First-principles data

formula	space group	system	method	remark	result
BaAu2InSn	#129	(110) surface plane, film 9.8 angstroms in thickness	r2SCAN meta-GGA	-	theoretical electronic band gap 0.00 eV
Mg7Sb	P-6m2	Cd substituting for Mg (site 2 of 3), 1 in 42	r2SCAN meta-GGA	doubtful	substitution energy -0.23 eV
Sc2Pt5Zn	-	slab model of the (100) surface, ~8 Å thick, indexed on the ordered crystal's axes, outermost Pt replaced by Ir	optB86b-vdW	-	density of states N(E) averaged over approximately E_F ± 0.2 eV 0.538 states/eV per atom
Ti3CrC4	#166	neutral titanium vacancy (site 2 of 2), pure-element reservoirs, 32-atom supercell	r2SCAN+rVV10	doubtful: it includes the strain energy of another functional's geometry	energy of formation 9.15 eV
ScTeSe	Cmcm	(010) surface, 14.5 Å film	HSE06 hybrid DFT	-	density of states N(E) averaged over approximately E_F ± 0.2 eV 0.713 states/eV per atom
NaLi2CrO4	#121	-	M06-SX	-	theoretical energy of the lowest unoccupied state relative to the highest occupied state 2.821 eV; largest single-site spin moment (m_max) 1.032 μ_B
EuOBr	#129	-	r2SCAN+SOC	-	density of states N(E) averaged over approximately E_F ± 0.4 eV 0.698 states/eV per atom; largest single-site spin moment (m_max) 5.914 μ_B; largest single-atom μ_orb (magnitude) 0.449 μ_B
MgCd3S2Se2	#160	(11-20) surface plane, film 6.3 angstroms in thickness	DFT (PBEsol)	-	theoretical electronic band gap 1.86 eV
Ca2IrZn6	#164	(0001) surface plane, film 17.9 angstroms in thickness	vdW-DF-C09	-	density of states N(E) averaged over approximately E_F ± 0.2 eV 0.482 states/eV per atom
V2WFe	#225	(110) surface plane, film 4.2 angstroms in thickness	DFT (PBEsol)	-	E_vac − E_F 4.59 eV
Sn5Ge9Si2	#8	-	DFT (PBEsol)	-	density of states N(E) averaged over approximately E_F ± 0.4 eV 0.121 states/eV per atom
Ga5Sb2AsSe3	#25	-	HSE06 hybrid DFT	-	Debye temperature derived from elastic moduli 238.9 K